DFT results

Q: What does r2SCAN give for Hf₂CTe in P6₃/mmc?
A: The V/N is 17.6 Å³ per atom.

Q: What does r2SCAN give for Sc₂FeAl₄Ge₂ in I4/mmm?
A: The net magnetic moment μ is 0.00 Bohr magnetons per atom.

Task: estimate the r2SCAN result for Sc₈Ga₂Sn in C2/m.
Answer: net magnetic moment μ 0.31 Bohr magnetons per atom

Task: estimate the r2SCAN result for YCoGa₂ in Cmmm.
Answer: average Y Bader charge 1.71 e, average Co Bader charge -0.68 e and average Ga Bader charge -0.51 e

Q: What does r2SCAN give for Sc2Ag4Zn5 in Fmmm?
A: The unscreened free-electron (Drude) plasma energy is 3.96 eV, the smallest principal value of unscreened ħω_p is 3.45 eV, the lowest plasmon energy is 10.51 eV, the −Re(ε)/Im(ε) at a wavelength of 633 nm is 0.62, the opaque-surface solar absorptance α_sol is 35 % and the visible light transmittance of a 10 nm film is 32 %.

Task: estimate the r2SCAN result for MnNi₅Pt₆ in Cmmm.
Answer: average QTAIM atomic volume of Mn 9.5 Å3, average QTAIM atomic volume of Ni 10.1 Å3 and average QTAIM atomic volume of Pt 16.8 Å3

Task: estimate the r2SCAN result for Ca₂MnRh₄Sb₃ in P-4m2.
Answer: V/N 20.3 Å³ per atom

Q: What does r2SCAN give for SnSi₂S₆ in C2/c?
A: The electron effective mass at 2° from the normal to the bc plane is 0.52 m₀, the me* along b is 1.4 m₀ and the me* at 2° from c is 7.7 m₀.

Q: What does r2SCAN give for Rb₂CuCl₂F₂ in Immm?
A: The E above hull is 50 meV atom⁻¹, the cohesive energy (E_coh) is 3.44 eV/atom and the crystallographic density Dx is 3.74 g cm⁻³.

Q: What does r2SCAN give for La₂CuGa₃ in Fmmm?
A: The formation energy from the elements is -0.64 eV/atom.

Q: What does r2SCAN give for Fe₂Pd in Fd-3m?
A: The formation energy from the elements is -0.01 eV/atom.

Task: estimate the r2SCAN result for La₄Pd₂Sn₅ in C2/m.
Answer: lanthanum 5d occupation number per atom 2.1, lanthanum 5d band centre (filled states only, Fermi level at zero) -1.98 eV, lanthanum 4f occupation number per atom 0.1, lanthanum 4f band centre (filled states only, Fermi level at zero) -1.45 eV, palladium 4d occupation number per atom 9.3 and palladium 4d band centre (filled states only, Fermi level at zero) -3.31 eV